DFT results

GGA-PBEsol predicts that monoclinic TaNbAs₂Se₂ (space group C2/c, monoclinic) (remark: doubtful: the cell and its end members may not have kept one structure) has a mixing enthalpy with respect to Immm TaAsSe and Immm NbAsSe of -1.751 meV per atom.